Simulation summary

InAlS3 (No. 155) / LDA / C13: 59.03 GPa / C33: 150.7 GPa / C44: 33.19 GPa / VRH Poisson's ratio: 0.323 / longitudinal sound velocity vl (polycrystalline): 5.954 km/s / polycrystalline shear wave velocity: 3.047 km/s
VMnP (No. 129) / revTPSS (remark: doubtful) / total magnetic moment per atom: 0.38 μB per atom
In3PSb2 (No. 63) / SCAN (remark: doubtful: the cells may differ in a second way, such as a distortion that only some of them made, so their differences needn't come from the stated change) / density of states within about 0.4 eV of the Fermi energy: 0.420 states/eV per atom
LiLaPCl (R3m) / PBE+D3(BJ) / volume per atom: 23.8 Å³ per atom
LaFe5Sn (No. 194) / PBE / lattice parameter a: 5.034 Å / c: 20.30 Å
La2CdMoO6 (No. 148), (0001) plane strained biaxially by -1% / MACE-MPA-0 (machine-learned potential) / strain energy per atom: 2.309 meV/atom / average in-plane stress (σxx + σyy)/2 (tensile > 0): -2.603 GPa
CrPS4, free-standing 2D crystal, isotropic in-plane strain of -1% / PBE / largest local spin magnetic moment μ_spin: 3.111 Bohr magnetons
B2 TiZn (No. 221) / MS2 / density of states within about 0.4 eV of the Fermi energy: 0.685 states/eV per atom